Simulation summary

CsTlF3 (Fm-3m)
functional: HSE06
computed smallest direct band-gap energy E_g,dir: 3.91 eV

W₃ReC₃ (P6₃mc)
functional: r2SCAN+rVV10
enthalpy of formation: -0.12 eV per atom